{"compound": "Ba4InSbO8", "space_group": "Cmmm", "method": "r²SCAN", "modulus of elasticity in shear [GPa]": 52, "elastic modulus [GPa]": 133}
{"compound": "triclinic SrFe2P4O14", "space_group": "P-1", "method": "r²SCAN+U+rVV10", "calculated min. direct gap [eV]": 2.94}
{"compound": "orthorhombic BiAgS", "space_group": "Pnma", "method": "HSE", "calculated min. direct gap [eV]": 0.56, "calculated band-gap energy (incl. SOC) [eV]": 0.00}
{"compound": "Ca12Bi7AlGe12O48", "space_group": "R-3", "method": "r²SCANh", "volume per atom [Å³ per atom]": 13.2}
{"compound": "cubic YC", "space_group": "Fm-3m", "method": "r²SCAN", "ρ [g/cm^3]": 5.09, "cohesive energy [eV/atom]": 5.95, "electronic DOS g(E_F) [per eV per atom]": 0.793}
{"compound": "monoclinic Mo4W4V3", "space_group": "C2/m", "system": "(201) facet", "method": "r²SCAN", "E_surf [J/m²]": 3.52}
{"compound": "tetragonal AlFe", "space_group": "P4/mmm", "measured": "AlFe (Pm-3m): density 5.56 g/cm³", "method": "r²SCAN", "ρ [g/cm^3]": 5.44, "energy above the lowest-energy combination of other phases [meV atom⁻¹]": 45, "cohesive energy [eV/atom]": 4.33}
{"compound": "orthorhombic NiCu2TeO6", "space_group": "I212121", "system": "element: Cu", "method": "PBEsol+U+V (U and V by linear response)", "PBEsol+U+V max. site moment [Bohr magnetons]": 1.69}
{"compound": "HfZrCN", "space_group": "R3m", "method": "r²SCAN+rVV10", "modulus of elasticity in shear [GPa]": 193, "elastic modulus [GPa]": 464}
{"compound": "fcc Rh", "measured": "density 12.44 g/cm³ (at STP), cohesive energy 5.98 eV per atom (heat of atomization)", "method": "r²SCAN", "ρ [g/cm^3]": 12.46, "cohesive energy [eV/atom]": 5.44, "electronic DOS g(E_F) [per eV per atom]": 1.244}
{"compound": "orthorhombic GaCdON", "space_group": "Pca21", "method": "r²SCAN+rVV10", "net spin moment [μB per atom]": 0.00}
{"compound": "9R-BaSiO3", "system": "point defect Fe_Si", "method": "the study of a defect (r²SCAN, against HSE06's band edges)", "defect formation energy for a midgap Fermi level, minimized over the allowed atomic chemical potentials [eV]": -2.47}
{"compound": "trigonal Ta3HfC2", "space_group": "P-3m1", "method": "r²SCAN", "volume per atom [Å³ per atom]": 14.4}
{"compound": "monoclinic Ca2P2S6", "space_group": "P21/c", "method": "r²SCAN+U, at the ground state's structure", "estimated energy separation from the Ce³⁺ 5d state to the conduction band minimum [eV]": 1.01}
{"compound": "orthorhombic Pr7P5Te", "space_group": "Cmcm", "method": "r²SCAN", "ρ [g/cm^3]": 5.69, "energy above the lowest-energy combination of other phases [meV atom⁻¹]": 9, "electronic DOS g(E_F) [per eV per atom]": 0.37}
{"compound": "rhombohedral Co3Mg2Si", "space_group": "R-3m", "method": "GGA-PBEsol", "volume per atom [Å³ per atom]": 12.8}